Computed values

We ran DFT (r2SCAN) on Bi2AuAg2K2Fr (space group C2/m) and found that its electron effective mass is 0.23 electron masses.
When AgPd2Ti2 (space group P4/mbm) is calculated with DFT (r2SCAN), the formation energy is -0.39 eV per atom.
When SnNi2 (space group P6_3/mmc) is calculated with HISS, the calculated band gap is 0.00 eV.
We ran HISS on BeZnS2 (space group Pna21) and found that its calculated smallest direct gap is 5.182 eV and its hole mass (harmonic mean over directions) is 0.548 m_e.
When an Al2Au4Sr3(010) slab (space group C2/m) (6.9 Å thick) is calculated with DFT (r2SCAN), the mean distance to the nearest neighbour is 2.742 Å, the distance between the film's outermost nuclei is 4.697 Å and the shortest distance between two atoms is 2.547 Å.
When a NiGe4(101) slab (space group P4/nbm) (3.8 Å thick) is calculated with DFT (r2SCAN) (remark: doubtful), the surface energy is 0.62 J/m².
We ran DFT (LDA) on a nitrogen dopant on an oxygen site (site 1 of 4) in TiW2HfO8 (space group Imm2) (12.5% N-doped) and found that its density of states within about 0.4 eV of the Fermi level is 0.544 states/eV per atom.
When ScAs3S6 (space group P21/m) is calculated with B1WC, the calculated widest gap near the Fermi level is 1.313 eV and the calculated gap between filled and empty levels is 1.313 eV.
We ran hybrid DFT (HSE06) on N substituting for O (next to 1 Ge) in U2SiGeO8 (space group I-4) (12.5% N) and found that its net spin moment of the cell is 3 μB.
When a Ga2Sc6N(111) slab (space group Fm-3m) (10.0 Å thick) is calculated with r2SCAN+rVV10, the surface energy is 1.52 J/m².
We ran DFT (PBEsol) on CoRuZrSc (space group P4mm) and found that its lattice constant a is 3.178 Å, its lattice constant c is 6.257 Å, its density is 7.785 g/cm³, its mean distance to the nearest neighbour is 2.722 Å and its shortest distance between two atoms is 2.697 Å.
We ran SOGGA on the (10-10) surface of Pd2NiTe6 (space group P-31m) (17.9 Å film) and found that its density of states within about 0.2 eV of the Fermi level is 0.498 states/eV per atom.
We ran hybrid DFT (HSE06) on chalcopyrite CdSiAs2 and found that its calculated widest gap near the Fermi level is 1.429 eV and its calculated gap between filled and empty levels is 1.429 eV. Experiment gives it a band gap of 1.55 eV (chalcopyrite).
When a 2D form of ScGeTe3 (space group P2_1/m) (layer count 1) is calculated with r2SCAN+rVV10, the density of states within about 0.2 eV of the Fermi level is 0.348 states/eV per atom.
We ran DFT (r2SCAN) on a chromium dopant on a tin site in Sn2Ba3O7 (space group I4/mmm) (substituted fraction x = 1/4) (remark: doubtful) and found that its substitution energy is -0.42 eV.
We ran rVV10 on a 2D form of H3CdSI3 (space group P1) (4-layer) and found that its hole mass (harmonic mean over directions) is 1.388 m_e.
We ran HISS on a Bi2Sn2Au3(110) slab (space group C2/m) (12.1 Å thick) (remark: doubtful: it includes the strain energy of another functional's geometry) and found that its surface energy is 0.63 J/m².
When the (11-20) surface of In3Te (space group R-3m) (6.2 Å film) is calculated with DFT (PBEsol), the surface energy is 0.36 J/m².
When an InZnLaCa(110) slab (space group F-43m) (10.7 Å thick) is calculated with DFT (PBEsol) (remark: doubtful), the density of states within about 0.2 eV of the Fermi level is 0.693 states/eV per atom.
When W substituting for Cd in CdSiP2 (space group I-42d) (1 in 8) is calculated with RS-DDH, the calculated gap between filled and empty levels is 0.812 eV.
When AgAl3Cu12 (space group C2/m) is calculated with PET-OMAD-S (machine-learned potential) (remark: doubtful), the energy of mixing from Cu3Al and Cu3Ag in the Immm structure is 3.946 meV/atom.
We ran WC on a silicon dopant on a phosphorus site (next to 4 Al) in AlGaPSb (space group P-4m2) (substituted fraction x = 1/8) and found that its calculated widest gap near the Fermi level is 0.369 eV and its calculated gap between filled and empty levels is 0.000 eV.
When a carbon dopant on a nitrogen site (site 1 of 3) in W5VN6 (space group P-6m2) (substituted fraction x = 1/24) is calculated with rMS-RPBEl (remark: doubtful: it includes the strain energy of another functional's geometry), the substitution energy is -0.93 eV.
We ran DFT (PBEsol) on a neutral vacant vanadium site (16-fold site) in CrV5 (space group P6_3/mmc) (periodic cell with 36 atoms) and found that its density of states within about 0.4 eV of the Fermi level is 1.004 states/eV per atom.